Calculated properties

vdW-DF-cx predicts that ordered W0.5Mo0.5S4 (#1) has a calculated band gap of 1.1 eV.

r2SCAN+rVV10 predicts that Ba2SbBr (#227) has a density of 4.71 g/cm³, an energy above competing phases of 35 meV/atom and a cohesive energy of 3.97 eV/atom.